formula	symmetry	system	functional	remark	(-/2-) thermodynamic transition level above the valence band edge [eV]	(-/2-) thermodynamic transition level below the conduction band edge [eV]
Sr6SnO8	Fm-3m	Sr on Sn's site	r2SCAN with HSE06 band edges	further charges may be stable	1.70	2.26